Calculated properties

[HSE06+D3(BJ)] Hf2ZrNb2S10 (P3m1), V substituting for Nb (site 1 of 2), 1 in 6 (remark: doubtful: it includes the strain energy of another functional's geometry): substitution energy = -0.51 eV
[GGA-PBEsol] Ru4FeAl5 (P4/mmm), point defect Al(Ru)[0] (8-fold site), 40 atoms/cell: spin polarisation near the Fermi level = -20.99 %, largest local spin magnetic moment μ_spin = 1.953 Bohr magnetons
[GGA-PBEsol] MgHgS2, (010) thin film, ~9 Å thick, indexed on the ordered crystal's axes, outermost Hg replaced by Pb (remark: doubtful): E_vac − E_CBM = 4.82 eV
[PBEsol+SOC] U2Ir2In (P4/mbm): net magnetization = 0.16 μ_B/atom